First-principles data

Task: estimate the derived from G0W0@HSE06 result for K$_{4}$CdO$_{3}$ (potassium cadmium oxide) in Imm2, No. 44.
Answer: band gap increase from HSE06 to G0W0 0.96 eV

Q: What does r2SCAN+U give for Mn$_{3}$SiO$_{8}$ in P2/m, No. 10?
A: The atomic volume is 8.9 A^3/atom.